formula & space group & theory & energy of mixing from AgAlS2 and AgGaS2 in the P3m1 structure [meV/atom] \\
\hline
Ag3AlGa2S6 & P31m, no. 157 & optB86b-vdW & 1.671 \\
Ag3Al2GaS6 & P31m, no. 157 & optB86b-vdW & 1.689 \\